{"formula": "thortveitite (Sc2Si2O7)", "case": "Ge substitutional on Sc, 1 in every 6 substituted", "xc": "DFT (LDA)", "total magnetic moment per cell [μB]": 1, "max. atomic spin moment ms [μB]": 0.249}
{"formula": "Zr3GeO8", "sg": "I-42m", "case": "neutral Li interstitial, 24-atom cell", "xc": "DFT (LDA)", "remark": "doubtful: the moment doesn't fit the electron count, so bands are partly filled on this k-mesh", "total magnetic moment per cell [μB]": 0.767, "max. atomic spin moment ms [μB]": 0.183}
{"formula": "orthorhombic TiBaO3", "case": "Na substitutional on Ti, 1 in every 8 substituted", "xc": "DFT-HSE06", "total magnetic moment per cell [μB]": 3}
{"formula": "red lead (Pb3O4)", "case": "Cr substitutional on Pb (6-fold site), 1 in every 12 substituted", "xc": "DFT-r2SCAN", "total magnetic moment per cell [μB]": 2, "max. atomic spin moment ms [μB]": 1.839}
{"formula": "MgCdZn2Te4", "sg": "Pm", "case": "As substituting for Te (next to 1 Cd, 2 Mg and 1 Zn), 6.25% As", "xc": "r²SCAN+D3(BJ)-ATM", "remark": "doubtful", "total magnetic moment per cell [μB]": 0.500, "max. atomic spin moment ms [μB]": 0.099}
{"formula": "HPb2PF10", "sg": "P-1", "case": "O substituting for F (site 3 of 5), 5% O", "xc": "r²SCAN+rVV10", "total magnetic moment per cell [μB]": 1, "max. atomic spin moment ms [μB]": 0.934}
{"formula": "6H-Ta2Ba4O9", "sg": "P63/m, no. 176", "case": "Zr substitutional on Ta, 1 in every 4 substituted", "xc": "WC", "total magnetic moment per cell [μB]": 1, "max. atomic spin moment ms [μB]": 0.434}
{"formula": "GaYI4", "sg": "C2/m, no. 12", "case": "neutral Y antisite on the Ga site, 36-atom simulation cell", "xc": "DFT (LDA)", "remark": "doubtful", "total magnetic moment per cell [μB]": 0.058, "max. atomic spin moment ms [μB]": 0.042}
{"formula": "AuRbCl4", "sg": "C2/c, no. 15", "case": "Pt substitutional on Au, 1 in every 6 substituted", "xc": "DFT-r2SCAN", "total magnetic moment per cell [μB]": 1, "max. atomic spin moment ms [μB]": 0.512}
{"formula": "TiCaGeO5", "sg": "C2/c, no. 15", "case": "vanadium substitutional on Ti, 1 in every 4 substituted", "xc": "DFT-PBEsol", "total magnetic moment per cell [μB]": 1, "max. atomic spin moment ms [μB]": 0.782}
{"formula": "Ga2Ti2O7", "sg": "P21/c", "case": "neutral Ti vacancy, 44-atom cell", "xc": "DFT-r2SCAN", "total magnetic moment per cell [μB]": 2, "max. atomic spin moment ms [μB]": 0.687}
{"formula": "Cd2Mg2Se3Te", "sg": "C2, no. 5", "case": "Cu substitutional on Cd, doped with 8.33% copper", "xc": "DFT (LDA)", "total magnetic moment per cell [μB]": 0.984, "max. atomic spin moment ms [μB]": 0.276}
{"formula": "Al3Sc5N8", "sg": "P2/m, no. 10", "case": "Hg substitutional on Al (site 1 of 2), 1 in every 6 substituted", "xc": "EV93", "remark": "doubtful: the moment doesn't fit the electron count, so bands are partly filled on this k-mesh", "total magnetic moment per cell [μB]": 0.873, "max. atomic spin moment ms [μB]": 0.134}
{"formula": "MnMg5S6", "sg": "C2/m, no. 12", "case": "Se substitutional on S (site 1 of 2), doped with 4.17% selenium", "xc": "mTASK", "total magnetic moment per cell [μB]": 20, "max. atomic spin moment ms [μB]": 4.622}
{"formula": "Al7P3As3Sb", "sg": "Imm2, no. 44", "case": "neutral As monovacancy (site 3 of 3), 28-atom simulation cell", "xc": "mTASK", "remark": "doubtful: the moment doesn't fit the electron count, so bands are partly filled on this k-mesh", "total magnetic moment per cell [μB]": 0.625, "max. atomic spin moment ms [μB]": 0.068}
{"formula": "NaK3P2O6F2", "sg": "P-3m1, no. 164", "case": "neutral F self-interstitial, 42-atom simulation cell", "xc": "BEEF-vdW", "remark": "doubtful", "total magnetic moment per cell [μB]": 0.996}